Simulation summary

Formula	Space group	Case	experiment	Functional	Remark	Result
cubic NbP2O7	Pa-3, #205	Bi_Nb center, 1 in 4	-	PBE	doubtful	D(E) averaged from about 0.4 eV below to about 0.4 eV above E_F 0.254 states/eV per atom
hexagonal Zr2NiAs2	P63/mmc, #194	Sc_Zr center, 25% Sc	-	PBEsol	-	D(E) averaged from about 0.4 eV below to about 0.4 eV above E_F 0.307 states/eV per atom
monoclinic ordered Ta0.375Nb0.625N	Pm, #6	Bi_Nb center (site 1 of 5), 1 in 10	-	PBEsol	-	D(E) averaged from about 0.4 eV below to about 0.4 eV above E_F 0.235 states/eV per atom
cubic MoRu	Pm-3m, #221	-	-	LDA	-	D(E) averaged from about 0.4 eV below to about 0.4 eV above E_F 1.860 states/eV per atom; largest atomic spin magnetic moment 0.000 μ_B
Fe3Ni2	P4/mmm	-	Fe0.6Ni0.4 (alloy, Fm-3m): ordered moment 2.44 μB (polycrystal, for Fe, 298 K, disordered, neutron scattering)	PBE	-	D(E) averaged from about 0.4 eV below to about 0.4 eV above E_F 0.819 states/eV per atom; spin polarisation of the electronic states near the Fermi level -36.48 %; largest atomic spin magnetic moment 2.638 μ_B
orthorhombic Co3NiSi8	Cmmm, #65	-	-	PBE	-	D(E) averaged from about 0.4 eV below to about 0.4 eV above E_F 0.259 states/eV per atom
Ru2Si	Pnma	-	-	PW91	-	D(E) averaged from about 0.4 eV below to about 0.4 eV above E_F 0.770 states/eV per atom
tetragonal BaTiGe	P4/nmm, #129	under -1.6% of biaxial strain in the (001) plane	-	PBE	-	D(E) averaged from about 0.4 eV below to about 0.4 eV above E_F 1.184 states/eV per atom
rhombohedral TiZrCN	R3m, #160	neutral Va_Ti center, 28-atom cell	-	r2SCAN	-	D(E) averaged from about 0.4 eV below to about 0.4 eV above E_F 0.195 states/eV per atom
hexagonal W2MoC3	P-6m2, #187	P_C center (next to 6 W), 1 in 12	-	PBE	-	D(E) averaged from about 0.4 eV below to about 0.4 eV above E_F 0.172 states/eV per atom
TiVCN	R3m	neutral C vacancy, 28-atom cell	-	PBE	-	D(E) averaged from about 0.4 eV below to about 0.4 eV above E_F 0.486 states/eV per atom
Cd3SSe2	P-3m1	Sb substituting for S, 1 in 4	-	LDA	-	D(E) averaged from about 0.4 eV below to about 0.4 eV above E_F 0.268 states/eV per atom